Computed values

Al3Fe2(001) surface (I4/mmm, #139), film thickness 21.4 Å
functional: PBEsol
⟨dNN⟩: 2.419 Å
slab thickness d between the centres of the outermost atoms: 19.50 Å
separation of the closest pair of atoms: 2.378 Å